Simulation summary

Crystal & System & Method & Remark & Result \\
\hline
transformation of Si(OH)2(CH3)(OSiH3) plus S(O)2(OH)(OOH) into Si(OH)2(OCH3)(OSiH3) plus H2SO4 under aqueous conditions & non-ionized species at 1 mol·L⁻¹ in pure water, solvent not modeled explicitly & ωB97M-V/C-PCM//B3LYP-D4 & checked against only a few measurements & ΔrG(25 °C) -349.8 kJ mol⁻¹ \\
transformation of HOCl plus SiH3(GeH3) into HCl plus SiH3(OGeH3) under aqueous conditions & non-ionized species at 1 mol·L⁻¹ in pure water, solvent not modeled explicitly & PBE0-D3(BJ)/SMD//B3LYP-D4 & checked against only a few measurements & ΔrG(25 °C) -322.3 kJ mol⁻¹ \\
aqueous reaction HOOCCOOH + Mo(O)2(OH)(OMo(O)2(OH)) → Mo(O)2(OH)(OC(O)(C(O)(OH))) + Mo(O)2(OH)2 & non-ionized species at 1 mol·L⁻¹ in pure water, solvent not modeled explicitly & DLPNO-CCSD(T)/CBS//B3LYP-D4 plus ωB97M-V/SMD solvation & checked against only a few measurements & ΔrG(25 °C) 34.2 kJ mol⁻¹ \\
reaction producing GaF(OH)(OOH)(H2O) plus Ga(OH)2(NH2)(H2O) from Ga(OH)2(NHGaF(OH)(H2O))(H2O) and H2O2 in aqueous medium & non-ionized species at 1 mol·L⁻¹ in pure water, solvent not modeled explicitly & DLPNO-CCSD(T)/CBS//B3LYP-D4 plus ωB97M-V/SMD solvation & checked against only a few measurements & ΔrG(25 °C) 6.3 kJ mol⁻¹ \\
transformation of H2O2 plus GeH(OH)(SiH3)2 into H2O plus GeH(OOH)(SiH3)2 under aqueous conditions & non-ionized species at 1 mol·L⁻¹ in pure water, solvent not modeled explicitly & ωB97M-V/C-PCM//B3LYP-D4 & checked against only a few measurements & ΔrG(25 °C) 3.0 kJ mol⁻¹ \\
the aqueous reaction H3PO4 + Si(SiH3)3(NHSiH3) → SiH3(NH2) + Si(SiH3)3(OP(O)(OH)2) & undissociated molecules at 1 mol/L in pure water, no explicit solvent & r2SCAN-D4/SMD//B3LYP-D4 & checked against only a few measurements & ΔrG(25 °C) -25.3 kJ mol⁻¹ \\
transformation of H2O2 plus Zn(OH)(SeH)(H2O)2 into H2O plus Zn(OH)(OSeH)(H2O)2 under aqueous conditions & non-ionized species at 1 mol·L⁻¹ in pure water, solvent not modeled explicitly & PBE0-D3(BJ)/SMD//B3LYP-D4 & checked against only a few measurements & ΔrG(25 °C) -144.6 kJ mol⁻¹ \\
the aqueous reaction HF + Al(OH)2(OAlCl2(H2O))(H2O) → AlFCl2(H2O) + Al(OH)3(H2O) & undissociated molecules at 1 mol/L in pure water, no explicit solvent & ωB97M-V/SMD//B3LYP-D4 & checked against only a few measurements; the continuum hydrates HF too weakly & ΔrG(25 °C) -13.4 kJ mol⁻¹; electronic reaction energy ΔE 4.3 kJ mol⁻¹ \\